Computed values

Al3BP4 (Amm2), at the lattice parameters of Ga3BP4
functional: HISS
calculated E_gap: 2.01 eV